*POF3 → *PF2O + *F over Rh(100) | RPBE//rev-vdW-DF2 | Ea,app (from the gas-phase reactant) 0.45 eV
elementary step Mo(CH2CHCHCH2)3* → Mo(CH2CHCHCH2)2(CH2CHCHCH)* + H* on NH-covered Mo(110) with 9.1 preadsorbed NH per nm², 1.75 nm² cell | r²SCAN+rVV10//rev-vdW-DF2 (remark: the same calculation in rev-vdW-DF2 missed its lab check on clean surfaces' barriers; the layer has a lower arrangement that the search missed; the barrier may be too low, as DFT didn't follow the whole path; any barrier to entering the layer is left out) | Ea,app (from the gas-phase reactant) -0.81 eV
elementary step CH3CH2I* → C2H5* + I* over Ru(0001) in the presence of 1.3 adsorbed PhEt molecules per nm², 1.59 nm² cell, PhEt: ethylbenzene | r²SCAN+rVV10//rev-vdW-DF2 (remark: the same calculation in rev-vdW-DF2 missed its lab check on clean surfaces' barriers; any barrier to entering the layer is left out) | Ea,app (from the gas-phase reactant) -1.02 eV
surface reaction SiH3Cl(ads) → SiH3(ads) + Cl(ads) on Ni/Si-terminated NiSi(111) initially covered with PF3 at 2.6 per nm², 1.16 nm² cell | RPBE//rev-vdW-DF2 (remark: any barrier to entering the layer is left out) | Ea,app (from the gas-phase reactant) 1.23 eV
the reaction MoF5* → MoF4* + F* on Si-terminated Mo3Si(110) precovered with 17.7 Mo per nm², 1.35 nm² cell | rev-vdW-DF2 (remark: this method missed its lab check on clean surfaces' barriers; further bonds break past the saddle) | Ea,app (from the gas-phase reactant) -5.76 eV
the reaction N2O* → N2* + O* on Ir(111) precovered with 3.1 acac per nm², 1.61 nm² cell, acac: acetylacetonate | RPBE//rev-vdW-DF2 (remark: the layer has a lower arrangement that the search missed; the search may have missed a lower arrangement of the layer) | Ea,app (from the gas-phase reactant) 0.71 eV
Si2H6* dissociation into SiH3SiH2* and H* on the Si-terminated (112) surface of tetragonal WSi2 with 8.0 preadsorbed Cl atoms per nm², 1.24 nm² cell | r²SCAN+rVV10//rev-vdW-DF2 (remark: the same calculation in rev-vdW-DF2 missed its lab check on clean surfaces' barriers; the layer has a lower arrangement that the search missed; the saddle has no imaginary mode on a rigid slab; the surface itself rearranges; may include a further rebuilding of the surface; any barrier to entering the layer is left out) | Ea,app (from the gas-phase reactant) 0.18 eV
SiH3F* dissociation to SiH2F* + H* on the CoSi2(110) surface exposing both Co and Si | optB88-vdW//rev-vdW-DF2 (remark: the same calculation in rev-vdW-DF2 missed its lab check; it probably has a faster way to split; a reactant or product has no intact minimum) | Ea,app (from the gas-phase reactant) 0.11 eV
reaction Sc(Me-amd)Cp2* → Sc(cyclo[CCHCHCHCH])(Me-amd)(Cp)* + H* on Sc/Si-terminated ScSi(010) (axes c < a < b), Me-amd: N,N'-dimethylacetamidinate | rev-vdW-DF2 (remark: this method missed its lab check) | Ea,app (from the gas-phase reactant) -1.68 eV
the reaction Co(iPr-dad)2* → Co(iPr-dad)* + iPr-dad* on Co/Si-terminated CoSi(100) precovered with 20.5 Co per nm², 1.56 nm² cell, iPr-dad: 1,4-diisopropyl-1,4-diazabutadiene | RPBE//rev-vdW-DF2 (remark: the barrier may be far too high, as the path may not begin at the reactant's lowest pose; the surface itself rearranges; may include the slab's own magnetism; DFT didn't follow the whole path) | Ea,app (from the gas-phase reactant) 2.16 eV
elementary step Cu(acac)2(ads) → Cu(CH3C(O)CHC(CH2)O)(acac)(ads) + H(ads) on the Al-terminated (001) surface of θ-CuAl2 precovered with 2.7 CH3CH(CH2)CH3 per nm², 1.83 nm² cell, acac: acetylacetonate | RPBE//rev-vdW-DF2 (remark: the surface itself rearranges; the layer rearranges into a higher form than its reference, and a lower one may exist; the search may have missed a lower arrangement of the layer) | Ea,app (from the gas-phase reactant) 0.96 eV